Simulation summary

calcium manganese tungsten oxide (Ca2MnWO6) (R3), (0001) face
functional: r²SCAN
surface energy γ: 0.94 J/m²

Ti-Ta-W compound Ti2Ta3W (P-1), (10-3) face
functional: r²SCAN
surface energy γ: 2.48 J/m²

cubic Li3Bi (Fm-3m), (210) surface
functional: r²SCAN
remark: perhaps lowered by a distortion
surface energy γ: 0.59 J/m²

BeAlH5 (P21), (101) surface
functional: r²SCAN
remark: may be polar
surface energy γ: 1.16 J/m²

thallium promethium sulfide (Tl3PmS3) (P21/m), (201) face
functional: r²SCAN+rVV10
surface energy γ: 0.24 J/m²

Ti4ZnGa5 (P4/m), (211) surface
functional: r²SCAN
surface energy γ: 1.60 J/m²

potassium zinc phosphide (K4ZnP2) (R-3m), (10-17) face
functional: r²SCAN
surface energy γ: 0.29 J/m²

sodium tetrathiostannate (P-421c), (101) face
functional: r²SCAN
surface energy γ: 0.32 J/m²